WTiSiGe (Pmm2) was studied in vdW-DF-cx, where its density of states N(E) averaged over approximately E_F ± 0.2 eV equals 0.411 states/eV per atom. Within r²SCAN, Ti3InN (Cmmm) is found to have a lattice parameter a of 8.448 Å, a unit cell dimension b of 11.71 Å, a unit cell dimension c of 3.086 Å, a D_calc of 5.924 g/cm^3 and a mean NN distance of 2.233 Å. Measurements on Ti3InN (cubic, Pm-3m) find a density of 6.15 g/cm³ (X-ray density). Within r²SCAN, HfTiSi2O8 (I-4m2, tetragonal) is found to have a compression modulus of 240 GPa. Within TASK, Ba2SrCaSe4 (barium strontium calcium selenide) (P2/m, monoclinic) (at the lattice parameters of Ba2SrCaTe4) is found to have a calculated lowest direct band-gap energy E_dir of 3.837 eV.